Calculated properties

Calculations on Al2Ba3Ge2 (Immm, #71) with RPA on RPBE's orbitals, for r2SCAN's lowest face yield a surface energy by the RPA of 0.41 J/m². With RPA on RPBE's orbitals, for r2SCAN's lowest face, we obtain for Cs2O2 (Immm, #71) a surface energy by the RPA of 0.17 J/m².